HSE06+D3 gives Ga2Te2BrI (space group Cm) (on the lattice of Al2Te2BrI) a computed bandgap energy of 1.9 eV. PBEsol gives InGeSbTe3 (space group P3m1) a computed bandgap energy of 0.0 eV.